Computed values

When BAl6P6As [R3m] is calculated with DFT (r2SCAN) (remark: without LO-TO splitting), the highest phonon wavenumber at q = 0 (without LO–TO splitting) is 710 cm⁻¹.